Computed values

With optB86b-vdW, we obtain for a parallel bilayer of GaSe-type AlS on GaS in AbbA CaaC stacking (stacking written from the bottom layer up, anion sites capitalized, lattice mismatch fully accommodated by strain) (remark: not checked against measurements) an energy difference ΔE from the AbbA BccB stacking order of -0.44 meV per unit cell, a perpendicular distance between facing atomic planes of neighbouring layers of 3.151 Å, a change in electrostatic potential from the bottom vacuum to the top vacuum of 29.3 mV, an interlayer shear mode frequency in the rigid-layer approximation of 18.5 cm-1 and a rigid-layer LBM frequency of 35.7 cm-1.
With rev-vdW-DF2, we obtain for a parallel bilayer of GaSe-type InS in AbbA AbbA stacking (stacking listed bottom to top, anions in uppercase) (remark: not checked against measurements) an energy difference ΔE from the AbbA BccB stacking order of 86.86 meV per unit cell and a perpendicular distance between facing atomic planes of neighbouring layers of 3.689 Å.